DFT results

With B3LYP-D4/C-PCM with 12 explicit outer waters, we obtain for [Ru(NH3)2(OH)(H2O)3]+ (solvent: water) (octahedral, singlet) a mean Ru–N(ammine) distance of 2.111 Å, a mean Ru–O(hydroxo) distance of 2.130 Å, a mean Ru–O(aqua) distance of 2.211 Å, a no. of H-bonds donated to outer H₂O of 10 and a nHB accepted from outer-shell waters of 5.
Calculations on aqueous [Ru(NH3)6]²⁺ (octahedral, singlet) with B3LYP-D4/C-PCM with 12 explicit outer waters yield a mean Ru–N(ammine) distance of 2.153 Å, a no. of H-bonds donated to outer H₂O of 6 and a nHB accepted from outer-shell waters of 0.00.